Computed values

We ran RPBE-D3(0) on r2SCAN+rVV10 geometries on a single nitrogen atom on a suspended graphene membrane with one six-membered ring removed and the 6 pore-rim atoms replaced by oxygen (remark: barely checked against measurements; bonds of the sheet break open; new bonds form within the sheet) and found that its energy relative to ½ N2 (at its deepest site) is 1.94 eV and its energy relative to an adatom on the pristine sheet (at its deepest site) is -2.44 eV. We ran HSE06 on Pt on Ga's site in wurtzite GaN (P63mc) (charge -1, spin 1, about C3v symmetry, nucleus: Pt with 4 N at 2.09 to 2.18 Å, part of the defect and with the most spin) (remark: transition-metal guests' couplings missed their lab check; much of the isotropic part may be the PAW potential's error; the orbital term is left out, and may be large) and found that its isotropic ¹⁹⁵Pt hyperfine coupling a is -575 MHz. When O-site vacancy in an amorphous InGaZnO₄ model cooled at 270 K/ps (168-atom supercell, sample 2) is calculated with r2SCAN + transition-state theory (remark: a learned potential made the glass; not checked against measurements; corrected for the glass's own relaxation), the log10 of the defect's diffusivity in cm²/s (charge +2, at 100 °C) is -18.3, the log10 of the defect's diffusivity in cm²/s (charge +2, at 200 °C) is -14.5 and the log10 of the defect's diffusivity in cm²/s (charge +2, at 300 °C) is -12.1. We ran DLPNO-CCSD(T)/CBS//B3LYP-D4 plus ωB97M-V/SMD solvation on Si–N bond cleavage in the silicon nitride cluster model Si(NH₂)F₂-NHSiH₃ by two HF molecules in aqueous solution (3 additional explicit water molecules, 1 M preassociated etchant, associative pathway) (remark: this method missed its lab check) and found that its Gibbs energy of the product complex relative to the separated reactants (25 °C) is -120.7 kJ/mol. We ran transition-state theory on r2SCAN+rVV10 on the etch step Cl2(g) → Cl (held as an anion, near the surface but with no covalent bond to it) + Cl (on its neighbour Si and a further Ge), with the surface's Si-Ge parted (the first reaction of Cl2 near the Si-Si back bond of (*Ge)(*Si)SiCl2; once the site has reacted with 1 Cl2) on Cl-terminated Si₀.₅Ge₀.₅(100)-(2×1) surface with one Cl per dimer atom (simulation cell with a 1.22 nm² cross-section parallel to the surface) (remark: this method missed its lab check on barriers; a higher saddle may lie on the way; another bond may react more easily; includes the strain of a crowded layer; one random arrangement of the alloy) and found that its log10 of the rate of crossing the barrier in s⁻¹ (from the gas at 1 Torr, per free site, 25 °C) is -6.1, its log10 of the rate of crossing the barrier in s⁻¹ (from the gas at 1 Torr, per free site, 250 °C) is -2.4, its log10 of the rate of crossing the barrier in s⁻¹ (from the gas at 1 Torr, per free site, 600 °C) is -0.2, its log10 of the rate constant of crossing the barrier in s⁻¹ (from the adsorbed state, 25 °C) is 0.5 and its log10 of the rate constant of crossing the barrier in s⁻¹ (from the adsorbed state, 250 °C) is 5.3. When the C-F pair (interstitial C and F off-centre on a vacant Mo site) in Mo (Im-3m) (108-site supercell, 3.02 Å apart, sharing 2 host neighbours, C beside 6 Mo, F beside 5 Mo) is calculated with r2SCAN (remark: not checked against measurements; may include binding to the vacancy beside F; the interaction reaches far, so further shells and periodic images may matter), the binding energy (positive if they attract) is 0.232 eV. When thermal ALD of Rh on Rh(100) from Rh(C2H4)2(acac), then H2 (doses: 10 Pa for 2 s then 100 Pa for 10 s, with 5 s purges, acac: acetylacetonate) is calculated with a mean-field microkinetic model on optB88-vdW//rev-vdW-DF2 (worse than guessing on published processes) (remark: this model missed its lab check; the model has no sink for the precursor's carbon, so any that stays limits growth; self-limited growth, with solid C favoured), the net Rh growth per cycle (200 °C) is 0.43 atoms/nm², the net Rh growth per cycle (300 °C) is 0.56 atoms/nm² and the net Rh growth per cycle (400 °C) is 0.33 atoms/nm². We ran DD-PBE0 on HSE06 geometries on the S–La complex (S_O–La_Hf) in monoclinic hafnium dioxide (charge 0, spin 1/2, on the O site with 3 Hf at a mean 2.08 Å, about C1 symmetry, nucleus: O with 3 Hf at 2.10 to 2.15 Å, 2.55 Å from the atom with the most spin) (remark: this charge is never the stable one; the sign means little, as η is near 1) and found that its quadrupole coupling eQVzz/h of ¹⁷O is 1.46 MHz.